r2SCAN molecular dynamics gives the recoil ejection of Br from the surface of (111)-oriented copper with 4.6 × 10¹⁴ bromine atoms/cm² added to its bare surface (individual trajectory of bromine recoiling perpendicularly outward from 0.01 Å below the slab's highest atom, initial kinetic energy 3.613 eV, 3 Br–Cu bonds to the surface, 0 K, 0.66 nm² cell) a force pulling the Br back (at 17.54 fs) of 1.63 eV/Å, a force pulling the Br back (at 38.74 fs) of 1.64 eV/Å, a force pulling the Br back (at 64.41 fs) of 1.23 eV/Å, a force pulling the Br back (at 90.59 fs) of 0.83 eV/Å and a force pulling the Br back (at 126.33 fs) of 0.47 eV/Å.